DFT results

Crystal, Symmetry, Case, Theory, Result
HfZr₂C₃, No. 12, "(101̄) facet, outermost layer HfZr₂C₃, subsurface HfZr₂C₃", r2SCAN, specific surface energy 1.77 J/m²
BaLaAuTeSe₂, No. 63, "F(Se) center, in the growth limit that most favours this defect", r2SCAN+rVV10 with HSE06 band edges, ΔEf(q = +1) with the Fermi energy at the VBM 1.12 eV; ΔEf(q = 0) with the Fermi energy at the VBM 2.41 eV; ΔEf(q = -1) with the Fermi energy at the VBM 3.17 eV
chalcopyrite BeSiN₂, -, "(101) facet, outermost layer half a plane of N, subsurface Be, N and Si", r2SCAN, energy of occupied surface states above the valence band maximum 2.88 eV; offset of the empty surface band minimum below the bulk CBM 0.62 eV; direction-averaged surface stress (tensile positive) -2.0 N/m
zircon-type TmVO₄, -, "(101) facet, outermost layer Tm, subsurface 2 O", r2SCAN, outward displacement of the outermost Tm atoms relative to the slab centre -0.37 Å